## α-cristobalite SiO2(101) surface with 4.9 single silanol groups/nm², reaction O-SiHCl2* + NH2 → O-SiCl2* + NH3 (hydrogen abstraction by a radical; following O-H* + SiHCl3 → O-SiHCl2* + HCl; the grafted Si is bonded to one O of the surface), 1.63 nm² cell
HSE06-D3(BJ)//r2SCAN+rVV10 with a ωB97M-V cluster correction results
remark: not checked against measurements; depends by tenths of an eV on whether the radical is hydrogen-bonded; depends on whether the radical takes a hydrogen bond
activation barrier (from the adsorbed state): 0.23 eV
transition-state energy (relative to the separated reactants): 0.19 eV
reverse barrier (from the adsorbed products): 0.95 eV
overall barrier (largest rise from any state to a later one, desorption included): 0.23 eV

## otherwise H-covered Si(001)-2×1, with one Ge atom in the nearest like top site that isn't bonded to the site, reaction SiHCl3(g) → SiHCl2* + Cl* (dissociative adsorption) at the two atoms of one dimer (bare Si and bare Si), 2.36 nm² cell
rev-vdW-DF2//r2SCAN+rVV10 results
remark: r2SCAN+rVV10 missed its lab check on barriers
activation barrier (from the adsorbed state): 0.19 eV
transition-state energy (relative to the separated reactants): -0.18 eV
reverse barrier: 2.08 eV
overall barrier (largest rise from any state to a later one): 0.19 eV

## (110) face of silicon capped with hydrogen atoms, reaction Si2H6(g) + H* → Si2H5* + H2(g) (exchange with a surface group; the molecule's Si atom gives one of its own H atoms to the leaving group, and takes the surface's) at a surface Si atom, 1.25 nm² cell
RPBE//r2SCAN+rVV10 results
remark: not checked against measurements
activation barrier (from the adsorbed state): 2.09 eV
transition-state energy (relative to the separated reactants): 2.22 eV
reverse barrier (from the adsorbed products): 1.99 eV
overall barrier (largest rise from any state to a later one, desorption included): 2.22 eV

## pristine monoclinic HfO2(-111), ligand transfer O* + CCl4 → O-CCl3* + Cl*, which hands Cl to a top Hf atom (originally bonded to 6 O), 1.31 nm² cell
RPBE//r2SCAN+rVV10 results
remark: not checked against measurements; a lower path may exist; the ligand ends on another atom; the saddle may be that of another motion
activation barrier (from the adsorbed state): 1.33 eV
transition-state energy (relative to the separated reactants): 1.72 eV
reverse barrier: 3.04 eV
overall barrier (largest rise from any state to a later one): 1.72 eV